{"compound": "gas-phase abstraction MoH2(EtCp)2 + H → MoH2(cyclo[C(CH2CH2)CHCHCHCH])(EtCp) + H2", "method": "ωB97M-V//ωB97X-D3(BJ)", "Eckart tunneling correction factor for the highest transition state at 100 °C": 3.8, "Eckart tunneling correction factor for the highest transition state at 200 °C": 2.3, "Eckart tunneling correction factor for the highest transition state at 300 °C": 1.7, "Eckart tunneling correction factor for the highest transition state at 400 °C": 1.5}
{"compound": "reaction of MoI₄ with SiHCl₃ to form Mo(SiCl₃)I₃ and HI in the gas phase", "method": "ωB97M-V//ωB97X-D3(BJ) (ωB97X-V for some structures)", "Eckart tunneling correction factor for the highest transition state at 100 °C": 1.1, "Eckart tunneling correction factor for the highest transition state at 200 °C": 1.1, "Eckart tunneling correction factor for the highest transition state at 300 °C": 1, "Eckart tunneling correction factor for the highest transition state at 400 °C": 1}
{"compound": "vapor-phase conversion of Si(CH₃)₄ and NH₂ into Si(CH₂)(CH₃)₃ and NH₃ by an abstraction mechanism", "method": "ωB97M-V//ωB97X-D3(BJ)", "Eckart tunneling correction factor for the highest transition state at 100 °C": 9.2, "Eckart tunneling correction factor for the highest transition state at 200 °C": 3.8, "Eckart tunneling correction factor for the highest transition state at 300 °C": 2.5, "Eckart tunneling correction factor for the highest transition state at 400 °C": 1.9}
{"compound": "gas-phase ligand exchange between SiCl(CH₃)₃ and GeH₄ to form SiHCl(CH₃)₂ and GeH₃CH₃", "method": "ωB97M-V//ωB97X-D3(BJ)", "Eckart tunneling correction factor for the highest transition state at 100 °C": 1.1, "Eckart tunneling correction factor for the highest transition state at 200 °C": 1.1, "Eckart tunneling correction factor for the highest transition state at 300 °C": 1, "Eckart tunneling correction factor for the highest transition state at 400 °C": 1}
{"compound": "gas-phase ligand exchange between SiH₃N(CH₃)₂ and SnCl₄ to form SiH₂ClN(CH₃)₂ and SnHCl₃", "method": "ωB97M-V//ωB97X-D3(BJ)", "Eckart tunneling correction factor for the highest transition state at 100 °C": 1, "Eckart tunneling correction factor for the highest transition state at 200 °C": 1, "Eckart tunneling correction factor for the highest transition state at 300 °C": 1, "Eckart tunneling correction factor for the highest transition state at 400 °C": 1}
{"compound": "formation of Mo(NH₂)₂I₄ from MoI₄ and N₂H₄ by gas-phase oxidative addition", "method": "ωB97M-V//ωB97X-D3(BJ)", "κ_Eck (highest-energy TS, triplet channel, 100 °C)": 2, "κ_Eck (highest-energy TS, triplet channel, 200 °C)": 1.5, "κ_Eck (highest-energy TS, triplet channel, 300 °C)": 1.3, "κ_Eck (highest-energy TS, triplet channel, 400 °C)": 1.2}
{"compound": "gas-phase reaction MoCp2 + Si(OH)(CH3)(OSiH3)2 → MoH(OSi(CH3)(OSiH3)2)Cp2", "system": "second reactant: a molecular model of a silanol beside a methyl; surface modeled: a low-k organosilicate", "method": "ωB97M-V//ωB97X-D3(BJ)", "Eckart κ(T) at T = 100 °C for the highest TS of the reaction on the singlet surface": 3, "Eckart κ(T) at T = 200 °C for the highest TS of the reaction on the singlet surface": 1.9, "Eckart κ(T) at T = 300 °C for the highest TS of the reaction on the singlet surface": 1.6, "Eckart κ(T) at T = 400 °C for the highest TS of the reaction on the singlet surface": 1.4}
{"compound": "the gas-phase protolysis GeCl2(NH2)2 + NH3 → GeCl(NH2)3 + HCl", "method": "ωB97M-V//ωB97X-D3(BJ)", "Eckart tunneling correction factor for the highest transition state at 100 °C": 1, "Eckart tunneling correction factor for the highest transition state at 200 °C": 1, "Eckart tunneling correction factor for the highest transition state at 300 °C": 1, "Eckart tunneling correction factor for the highest transition state at 400 °C": 1}